Calculated properties

* CoRh6Ni in I4/mmm: r2SCAN (remark: doubtful) magnetic moment per atom 0.30 μB per atom